DFT results

rev-vdW-DF2 run on SiH2F adsorbed on Ni-terminated δ-Ni2Si(100) (axes b < a < c) finished: shortest bond from adsorbate Si to surface Ni = 2.21 Å, shortest bond from adsorbate Si to surface Si = 2.90 Å, shortest bond from adsorbate H to surface Ni = 1.63 Å, F-Si bond length within the adsorbate = 1.61 Å, Si-H bond length within the adsorbate = 1.66 Å